- Ga2Al2P3As (Pm): PBEsol cell parameter a 6.743 Å, b 3.898 Å, unit cell dimension c 6.744 Å, density 3.589 g/cm³, ⟨dNN⟩ 2.371 Å, conventional-cell β 109.4 °
- ScInN2 (R-3m): LDA incompressibility 210 GPa
- rhombohedral CNTiV (R3m), +1.2% uniaxial strain along [0001]: r2SCAN mean strain normal to the load axis -0.247 %
- rhombohedral Ni3RuSi8 (R-3m): PBE near-Fermi-level density of states (DOS, window half-width ≈ 0.4 eV) 0.289 states/eV per atom